Relaxed structures from a DFT study of Na on Zn's site next to a vacancy of S in ZnS (F-43m)

They can include metastable forms, forms that only their symmetry keeps from distorting, and reference structures, such as a clean host or a free molecule. Many lattices were held, and may come from another functional. Learned potentials proposed many of the starting structures, and made any amorphous part.

A supercell with the defect (1 Na, 107 S and 107 Zn atoms, charge +1), relaxed in r2SCAN:
215
Lattice="0 16.1704 0 -16.1704 0 0 0 0 16.1704" pbc="T T T"
Zn -13.5 2.671 0.02
Zn -0.007 10.738 0.007
Zn -5.433 16.163 0.007
Na -0.326 15.844 0.326
S -9.439 1.354 1.345
S -4.053 1.375 1.312
S -12.125 4.045 1.342
S -1.349 4.05 1.349
S -6.755 4.058 1.336
S -14.817 6.731 1.345
S -9.436 6.735 1.344
S -4.046 6.739 1.349
S -12.113 9.416 1.336
S -1.344 9.406 1.343
S -14.795 12.117 1.312
S -9.431 12.124 1.349
S -12.121 14.821 1.349
S -6.765 14.827 1.343
S -14.8 1.37 1.398
S -6.751 9.419 1.357
S -4.061 12.11 1.373
Zn -8.111 0.018 2.702
Zn -13.426 0.07 2.664
Zn -16.101 2.744 2.664
Zn -10.784 2.712 2.693
Zn -5.428 2.739 2.689
Zn -13.458 5.386 2.693
Zn -8.098 5.401 2.701
Zn -2.689 5.395 2.689
Zn -16.152 8.059 2.702
Zn -10.77 8.073 2.701
Zn -5.393 8.074 2.7
Zn -13.432 10.743 2.689
Zn -2.68 10.724 2.679
Zn -8.096 10.777 2.7
Zn -10.775 13.481 2.689
Zn -5.447 13.491 2.679
Zn -3.063 0.377 3.062
Zn -15.793 13.107 3.062
S -6.733 1.349 4.039
S -9.43 4.047 4.046
S -4.04 4.042 4.039
S -12.124 6.74 4.046
S -6.738 6.737 4.046
S -1.349 6.739 4.046
S -14.821 9.437 4.039
S -9.433 9.433 4.046
S -4.043 9.434 4.042
S -12.129 12.131 4.039
S -6.736 12.128 4.042
S -9.431 14.821 4.046
S -12.098 1.356 4.068
S -1.313 1.375 4.053
S -14.815 4.072 4.068
S -1.373 12.11 4.06
S -4.061 14.797 4.06
S -14.795 14.858 4.053
Zn -10.758 0.007 5.406
Zn -5.435 0.007 5.434
Zn -13.463 2.708 5.39
Zn -8.087 2.705 5.394
Zn -2.69 2.739 5.428
Zn -16.164 5.412 5.406
Zn -10.779 5.392 5.395
Zn -5.393 5.391 5.393
Zn -13.465 8.083 5.394
Zn -8.086 8.084 5.394
Zn -2.701 8.074 5.393
Zn -16.164 10.736 5.434
Zn -10.779 10.777 5.393
Zn -5.394 10.777 5.393
Zn -13.432 13.481 5.428
Zn -8.096 13.47 5.393
Zn -2.68 13.491 5.446
Zn -0.007 16.163 5.432
S -4.039 1.349 6.733
S -14.819 1.351 6.735
S -9.423 1.356 6.744
S -12.123 4.047 6.743
S -6.736 4.046 6.736
S -14.814 6.748 6.744
S -9.431 6.74 6.738
S -4.046 6.737 6.738
S -12.125 9.434 6.736
S -6.736 9.434 6.736
S -14.821 12.131 6.733
S -9.433 12.125 6.737
S -4.043 12.128 6.736
S -1.337 4.058 6.754
S -1.358 9.419 6.751
S -12.113 14.834 6.754
S -6.751 14.813 6.751
S -1.344 14.827 6.764
Zn -13.473 0.011 8.101
Zn -8.098 0.007 8.098
Zn -2.702 0.018 8.111
Zn -16.159 2.698 8.102
Zn -10.78 2.701 8.091
Zn -5.394 2.705 8.087
Zn -13.47 5.39 8.091
Zn -8.087 5.392 8.087
Zn -2.702 5.401 8.097
Zn -16.164 8.072 8.098
Zn -10.778 8.084 8.087
Zn -5.395 8.084 8.086
Zn -13.465 10.777 8.087
Zn -8.086 10.776 8.086
Zn -2.701 10.777 8.095
Zn -16.152 13.468 8.111
Zn -10.77 13.469 8.097
Zn -5.393 13.47 8.095
S -12.126 1.355 9.437
S -6.745 1.356 9.422
S -1.345 1.354 9.439
S -14.816 4.044 9.437
S -9.432 4.047 9.432
S -4.046 4.047 9.43
S -12.123 6.739 9.432
S -6.738 6.74 9.43
S -1.345 6.735 9.435
S -14.814 9.426 9.422
S -9.431 9.432 9.43
S -4.046 9.433 9.433
S -12.124 12.125 9.43
S -6.738 12.124 9.433
S -1.349 12.124 9.43
S -14.817 14.825 9.439
S -9.436 14.826 9.435
S -4.047 14.821 9.431
Zn -16.161 0.01 10.79
Zn -10.787 0.003 10.786
Zn -5.406 0.006 10.758
Zn -13.481 2.69 10.798
Zn -8.092 2.701 10.78
Zn -2.694 2.712 10.784
Zn -16.168 5.384 10.786
Zn -10.782 5.389 10.782
Zn -5.396 5.392 10.778
Zn -13.47 8.079 10.78
Zn -8.087 8.084 10.778
Zn -2.702 8.073 10.769
Zn -16.164 10.764 10.758
Zn -10.779 10.775 10.778
Zn -5.393 10.777 10.779
Zn -13.458 13.477 10.784
Zn -8.098 13.469 10.769
Zn -2.689 13.481 10.775
S -14.824 1.347 12.138
S -9.437 1.355 12.126
S -4.069 1.356 12.098
S -12.127 4.043 12.127
S -6.744 4.047 12.123
S -1.343 4.045 12.125
S -14.816 6.733 12.126
S -9.432 6.739 12.123
S -4.046 6.74 12.123
S -12.123 9.427 12.123
S -6.736 9.434 12.125
S -1.337 9.416 12.112
S -14.815 12.102 12.098
S -9.43 12.125 12.123
S -4.04 12.131 12.128
S -12.125 14.828 12.125
S -6.755 14.834 12.112
S -1.349 14.821 12.12
Zn -2.664 0.07 13.426
Zn -2.69 10.743 13.431
Zn -16.101 13.507 13.426
Zn -5.428 13.481 13.431
Zn -8.102 0.011 13.472
Zn -10.798 2.69 13.481
Zn -5.39 2.708 13.462
Zn -0.02 2.671 13.499
Zn -13.481 5.372 13.48
Zn -8.092 5.39 13.47
Zn -2.694 5.386 13.458
Zn -16.159 8.069 13.472
Zn -10.78 8.079 13.47
Zn -5.394 8.083 13.465
Zn -13.463 10.78 13.462
Zn -8.087 10.776 13.465
Zn -10.784 13.477 13.458
Zn -13.5 16.15 13.499
S -12.138 1.347 14.823
S -6.736 1.351 14.819
S -1.398 1.371 14.799
S -14.824 4.032 14.823
S -9.437 4.044 14.815
S -4.069 4.072 14.814
S -12.126 6.733 14.815
S -6.745 6.748 14.814
S -1.345 6.731 14.816
S -14.819 9.435 14.819
S -9.423 9.426 14.814
S -4.039 9.437 14.821
S -12.098 12.102 14.814
S -6.733 12.131 14.821
S -1.312 12.117 14.795
S -14.8 14.772 14.799
S -9.439 14.825 14.816
S -4.053 14.858 14.795
Zn -3.063 13.108 15.793
Zn -2.664 2.744 16.1
Zn -13.426 13.507 16.1
Zn -10.79 0.01 16.16
Zn -8.102 2.698 16.159
Zn -16.161 5.38 16.16
Zn -10.787 5.384 16.168
Zn -5.406 5.412 16.164
Zn -13.473 8.068 16.159
Zn -8.098 8.072 16.163
Zn -2.702 8.059 16.152
Zn -5.435 10.736 16.163
Zn -10.758 10.764 16.164
Zn -8.112 13.468 16.152
